Computed values

SCAN predicts that CuAlTiSe4 (I-4) has a formation energy from the elements of -0.8 eV/atom.
DFT (PBEsol) gives FePdMg2N (No. 123) a formation energy from the elements of -0.4 eV/atom.
LAK gives Ni4BPb (No. 123) (remark: doubtful: it includes the strain energy of another functional's geometry) a formation energy from the elements of 0.2 eV/atom.
DFT (r2SCAN) predicts that LaNiSn (P-62m) has a formation energy from the elements of -0.7 eV/atom.
PET-MAD-S 1.6+D3(BJ) (machine-learned potential) gives HfTe2I2 (P-1) a formation energy from the elements of -0.9 eV/atom.
DFT (r2SCAN) gives NpAu2Ge2 (No. 139) (remark: not the ground state) a formation energy from the elements of -0.4 eV/atom.
BEEF-vdW predicts that Be4FeSi (No. 216) has a formation energy from the elements of -0.2 eV/atom.
DFT (r2SCAN) predicts that CaNiF5 (No. 71) has a formation energy from the elements of -2.9 eV/atom.
DFT (PBEsol) predicts that MgCd4S3Te2 (No. 160) has a formation energy from the elements of -0.6 eV/atom.
WC gives Ti6InGaN2 (No. 123) (remark: doubtful: it includes the strain energy of another functional's geometry) a formation energy from the elements of -1.1 eV/atom.
LAK predicts that Ag4CuNiSn2 (No. 6) (remark: doubtful: it includes the strain energy of another functional's geometry) has a formation energy from the elements of 0.2 eV/atom.
DFT (r2SCAN) gives SrNiSe3 (P63mc) a formation energy from the elements of -0.9 eV/atom.
DFT (r2SCAN) gives KLiMg3O4 (No. 8) a formation energy from the elements of -2.5 eV/atom.
DFT (LDA) gives LaYP2 (No. 166) (remark: doubtful: it includes the strain energy of another functional's geometry) a formation energy from the elements of -1.6 eV/atom.
LAK gives Zr3Ir (No. 223) a formation energy from the elements of -0.5 eV/atom.
SevenNet-l3i5 (machine-learned potential) gives K2LiAlH6 (No. 225) a formation energy from the elements of -0.3 eV/atom.
PET-MAD-S 1.6 (machine-learned potential) gives B2AsBi (No. 160) a formation energy from the elements of 0.4 eV/atom.
r2SCAN+D3(BJ) gives C7H4BrNSe (No. 4) a formation energy from the elements of 0.1 eV/atom.
OFR2 gives Nb2PbC (No. 194) a formation energy from the elements of -0.4 eV/atom.
DFT (PBEsol) predicts that Nb3Cr5C4 (No. 99) (magnetic ordering: ferromagnetic) has a formation energy from the elements of -0.3 eV/atom.
SevenNet-l3i5+D3(BJ) (machine-learned potential) gives SrSc2O4 (No. 40) a formation energy from the elements of -3.2 eV/atom.
HSE06+D3(BJ) predicts that Sn2ZrS4Se2 (No. 12) (remark: doubtful: it includes the strain energy of another functional's geometry) has a formation energy from the elements of -0.9 eV/atom.
DFT (PBEsol) predicts that Ti2Ru2In (P4/mbm) has a formation energy from the elements of -0.3 eV/atom.
hybrid DFT (HSE06) predicts that In2Ge3S3Te3 (No. 160) (remark: doubtful: it includes the strain energy of another functional's geometry) has a formation energy from the elements of -0.2 eV/atom.
DFT (PBEsol) gives Ba3SiO (No. 74) a formation energy from the elements of -1.3 eV/atom.
DFT (PBEsol) gives ScRh2CuB (No. 123) a formation energy from the elements of -0.6 eV/atom.
MACE-MPA-0 (machine-learned potential) predicts that HfTiCSi (No. 160) has a formation energy from the elements of -0.7 eV/atom.
BEEF-vdW gives Bi3Sb2Se2 (No. 12) a formation energy from the elements of -0.1 eV/atom.
r2SCAN+rVV10 gives NaFeBi2O6 (No. 146) (remark: doubtful: it includes the strain energy of another functional's geometry) a formation energy from the elements of -1.4 eV/atom.
DFT (PBEsol) gives NbW3NiSi7 (No. 25) a formation energy from the elements of 0.0 eV/atom.
MACE-MPA-0 (machine-learned potential) gives MnRu4Si3 (No. 139) a formation energy from the elements of -0.6 eV/atom.
DFT (PBEsol) predicts that NbMn2Ga (No. 225) (magnetic ordering: ferromagnetic) has a formation energy from the elements of -0.2 eV/atom.